Computed values

Q: What does HSE06 hybrid DFT give for the orthorhombic intermetallic VCr₂Pt₈(001) surface (No. 71) (thickness t = 11.5 Å) (remark: doubtful: it includes the strain energy of another functional's geometry)?
A: The surface energy γ is 1.87 J m⁻².

Q: What does HSE06 hybrid DFT give for hexagonal NiZr₂AsP (No. 194) (remark: doubtful: it includes the strain energy of another functional's geometry)?
A: The formation energy per atom is -1.35 eV per atom.

Q: What does PBEsol+D3(BJ) give for the (110) surface of SnAu (Pm-3m) (7.4 Å film)?
A: The work function is 4.46 eV.

Task: estimate the r2SCAN meta-GGA result for the (010) surface of Rb2Li2PbO4 (C2/m) (6.9 Å film).
Answer: mean distance to the closest neighbouring atom 2.111 Å, film thickness t from the outermost nuclear positions 5.454 Å and shortest interatomic distance 1.851 Å

Q: What does DFT (PBEsol) give for the tetragonal intermetallic IrPt(100) surface (No. 129) (thickness t = 9.6 Å)?
A: The work function is 5.14 eV.

Q: What does DFT (PBEsol) give for rhombohedral intermetallic YNi₂Ga (No. 166)?
A: The C13 is 60.41 GPa, the C33 is 121.8 GPa, the C44 is 32.65 GPa, the νH is 0.306, the vL (polycrystal) is 4.789 km s⁻¹ and the transverse sound velocity vt of the polycrystalline aggregate is 2.531 km s⁻¹.

Experiment gives undoped Mg3V2O8 (Cmce) an optical gap of 3.85 eV (fundamental absorption boundary, optical absorption).
Task: estimate the HSE06 hybrid DFT result for a cobalt atom occupying a magnesium lattice site (Co_Mg) (site 1 of 2) in orthorhombic magnesium orthovanadate (Mg₃V₂O₈) (No. 64) (site fraction 1/6).
Answer: theoretical largest spacing between adjacent energy levels near the Fermi level 3.994 eV, theoretical E_LUMO − E_HOMO 3.994 eV, net spin magnetisation per cell 3 μB and maximum site-projected spin moment 2.680 μB

Q: What does HSE06 hybrid DFT give for a slab cut parallel to the (001) plane of intermetallic La₂Rh₂Zn (~12 Å thick, indexed on the ordered crystal's axes, outermost Rh replaced by Cu)?
A: The theoretical VBM–CBM gap is 0.00 eV.

Q: What does DFT (PBEsol) give for neutral aluminum on the ruthenium site (Al_Ru) in tetragonal intermetallic RuPtAl₂ (No. 123) (pure-element reservoirs, 32-atom supercell)?
A: The energy of formation is 2.12 eV.

Task: estimate the r2SCAN+SOC result for the (11-20) surface of Ti4InGeN2 (P-6m2) (7.6 Å film).
Answer: work function 3.55 eV

Q: What does OFR2 give for orthorhombic barium zinc copper hydride Ba₄ZnCuH₁₂ (No. 65) (remark: doubtful: it includes the strain energy of another functional's geometry)?
A: The energy relative to the composition-weighted average of Ba₂CuH₆ and Ba₂ZnH₆ in their I4/mmm forms is 9.800 meV/atom.

Q: What does MACE-MPA-0 (machine-learned potential) give for triclinic Fe₄As₃PSe₄ (No. 1)?
A: The formation energy per atom is -0.33 eV per atom.

Task: estimate the rVV10 result for neutral vanadium on the iodine site in trigonal niobium vanadium iodide NbVI₆ (No. 162) (pure-element reservoirs, 24-atom supercell) (remark: doubtful).
Answer: energy of formation 3.69 eV

Q: What does r2SCAN meta-GGA give for the (10-10) surface of BaCa3Pd (P63/mmc) (7.0 Å film)?
A: The mean distance to the closest neighbouring atom is 3.084 Å, the film thickness t from the outermost nuclear positions is 4.898 Å and the shortest interatomic distance is 2.809 Å.

Q: What does DFT (PBEsol) give for the hexagonal manganese zinc gallium carbide Mn₄ZnGaC₂(11-20) surface (No. 187) (thickness t = 4.3 Å)?
A: The density of states within about 0.2 eV of the Fermi energy is 0.648 states/eV per atom, the spin polarization P close to the Fermi level is -16.23 % and the maximum site-projected spin moment is 2.414 μB.

Task: estimate the PBEsol+DMFT result for Hf2Ni2GaBi (I-42d).
Answer: maximum PM-phase persistent d-shell moment 0.016 μB and largest instantaneous d-electron local moment 1.004 μB

Q: What does DFT (PBEsol) give for the monoclinic strontium gallium tantalum oxide SrGaTaO₅(010) surface (No. 15) (thickness t = 9.2 Å)?
A: The theoretical smallest valence-to-conduction band gap at the same k-point is 1.681 eV.

Q: What does HSE06 hybrid DFT give for a neutral fluorine monovacancy (V_F) (6-fold site) in tetragonal cesium zinc fluoride Cs₂ZnF₅ (No. 123) (supercell of 32 atoms)?
A: The density of states within about 0.4 eV of the Fermi energy is 0.371 states/eV per atom.

Experimentally, Ni (Fm-3m) has a mean surface energy of 1.9 J/m² (at high temperature, weighted wire creep).
Q: What does MACE-MPA-0 (machine-learned potential) give for the hcp nickel(11-20) surface (No. 194) (thickness t = 3.7 Å)?
A: The surface energy γ is 2.34 J m⁻².

Task: estimate the MS0 result for Gd substituting for Sc in thortveitite (Sc2Si2O7) (C2/m) (1 in 8).
Answer: net spin magnetisation per cell 7 μB and maximum site-projected spin moment 6.824 μB

Task: estimate the PBE0@PBE result for the tetragonal barium hafnium oxide Ba₂HfO₄(001) surface (No. 139) (thickness t = 13.3 Å).
Answer: ionization potential (IP) 5.31 eV

Task: estimate the HSE06 hybrid DFT result for the tetragonal intermetallic Ti₂WRh(110) surface (No. 123) (thickness t = 8.7 Å).
Answer: theoretical VBM–CBM gap 0.00 eV

Task: estimate the DFT (PBEsol) result for the (100) surface of Sc2CoSi2 (P4/mbm) (15.2 Å film).
Answer: theoretical VBM–CBM gap 0.00 eV

Q: What does r2SCAN+SOC give for the trigonal intermetallic RuCu₂Al₆(10-11) surface (No. 164) (thickness t = 9.9 Å)?
A: The density of states within about 0.2 eV of the Fermi energy is 0.467 states/eV per atom.

Task: estimate the PBEsol+DMFT result for a sheet of Ti2CF2 (P-3m1) (3 layers).
Answer: maximum PM-phase persistent d-shell moment 0.121 μB, largest instantaneous d-electron local moment 1.474 μB and quasiparticle mass renormalization 1.203

Task: estimate the HSE06 hybrid DFT result for the trigonal Zr₂HfSiC₄(11-20) surface (No. 156) (thickness t = 3.4 Å).
Answer: mean distance to the closest neighbouring atom 1.969 Å, film thickness t from the outermost nuclear positions 1.886 Å and shortest interatomic distance 1.760 Å

Task: estimate the PET-OMat-S (machine-learned potential) result for a zinc atom occupying a manganese lattice site (Zn_Mn) in L10 manganese aluminum (site fraction 1/16).
Answer: ΔE_sub 0.73 eV

Task: estimate the HSE06 hybrid DFT result for trigonal intermetallic La₂Pd₆Sn (No. 164) (remark: doubtful: it includes the strain energy of another functional's geometry).
Answer: formation energy per atom -0.94 eV per atom

Task: estimate the r2SCAN meta-GGA result for cubic potassium silver zirconium selenide KAg₃ZrSe₄ (No. 215).
Answer: directionally averaged hole effective mass (harmonic mean) 0.712 m₀, Voigt–Reuss–Hill shear modulus 3.49 GPa, polycrystalline Young's modulus (Hill) 10.08 GPa, C11 48.16 GPa, C12 22.73 GPa and C44 0.86 GPa

Q: What does optB88-vdW give for monoclinic GaInRb₂As₂O (No. 8)?
A: The volume is 26.7 Å³ per atom.

Q: What does DFT (PBEsol) give for the AlHf₂C MAX phase(11-20) surface (thickness t = 8.1 Å)?
A: The work function is 3.22 eV.

Task: estimate the vdW-DF-cx result for a zinc atom occupying a platinum lattice site (Zn_Pt) (next to 4 Fe and 8 Pd) in tetragonal intermetallic Fe₃Pt₂Pd₃ (No. 115) (25% Zn-doped).
Answer: density of states within about 0.4 eV of the Fermi energy 0.859 states/eV per atom, spin polarization P close to the Fermi level -55.11 %, net spin magnetisation per cell 20.26 μB and maximum site-projected spin moment 2.944 μB